First-principles data

DFT (r2SCAN) run on ZnSe (space group F-43m) doped with 6.9×10²⁰ cm⁻³ In occupying 3.12% of the Zn sublattice, neutral dopant in a -43m configuration, repeated periodically, cell clamped at the dopant-free r2SCAN lattice (remark: not checked against measurements) finished: average bond length around In = 2.689 Å, distance of In from the ideal lattice position = 0.00 Å, total magnetic moment per dopant = 0.68 μ_B, average distance from the original host atom to its nearest neighbors before substitution = 2.454 Å